Calculated properties

ordered WS₁.₅Se₀.₅ (P3̄m1), ordering with P3̄m1 symmetry, 20% of pairs unlike | rVV10 (remark: doubtful: it includes the strain energy of another functional's geometry) | formation energy per atom: -0.76 eV/atom